First-principles data

With optB88-vdW//rev-vdW-DF2, we obtain for NH₂ adsorbed on Ir(211) with a precoverage of 1.8 CH₂CHCH₂ nm⁻² (cell cross-section 1.09 nm^2) (remark: the same calculation in rev-vdW-DF2 missed its lab check on clean surfaces) a formation energy (against NH3(g) and H2(g)) of -1.10 eV and a change in adsorption energy from the clean surface (positive if weaker) of 0.19 eV. Calculations on a molecule of O₂ occupying an interstice in an amorphous oxide of Ga and Zn in the atomic ratio 1:2 (for EF at the CB minimum and a reservoir of O₂ gas, at the edge of a void where it settles at charge 0 as triplet O₂, one O having zero metal coordination and its partner attached to Zn at 2.49 Å) with HISS (remark: a learned potential made the glass; not checked against measurements, and a related check on crystals missed; without dispersion; one site in one model) yield a formation energy (charge 0) of 0.41 eV, a formation energy (charge -1) of -0.64 eV and a formation energy (charge -2) of -1.58 eV. With r²SCAN+rVV10//rev-vdW-DF2, we obtain for Rh(cod)Cp adsorbed on Rh(211) precovered with 7.9 NH per nm² (1.78 nm² cell, cod: 1,5-cyclooctadiene) (remark: the same calculation in rev-vdW-DF2 missed its lab check on clean surfaces; the slab's lower magnetic state isn't used) a formation energy (against Rh(cod)Cp(g)) of -1.28 eV. With HSE, we obtain for interstitial O near the SiO₂/GaN interfaces on both polar faces (6.2 Å into the amorphous SiO2 from interface 1, the Ga face, (0001), of GaN against SiO2, bonded to 1 O + 1 Si at charge +1, bonded to 1 Ga + 1 Si at charge -2, Fermi level at the VBM of GaN, against O2 molecules) (remark: one site in one model; its depth differs with its charge; not checked against measurements) a formation energy (charge +1) of 1.71 eV, a formation energy (charge -1) of 3.00 eV and a formation energy (charge -2) of 5.63 eV.